First-principles data

[DFT (r2SCAN)] tetragonal Lu3Sc4MgIr8 [No. 123]: bulk modulus = 170 GPa